Compound  Symmetry  Theory  Result
Zn$_3$CaO$_4$  I-42m  a calculation of effective masses (r2SCAN on HSE06's structure, without spin-orbit coupling)  effective hole mass m$_h$* along the direction of smallest mass 2.28 m_e; highest hole effective mass in any crystal direction 3.63 m_e; energy separation to the next band at the valence band maximum 0.07 eV; minimum CB to CB+1 separation ΔE$_{min}$ around the CBM 3.53 eV; minimum energy spacing between the highest and second-highest valence bands near the band edge 0.00 eV
Sr$_2$BH$_4$I$_3$  P3m1  r2SCAN  volume 26.2 Å³/atom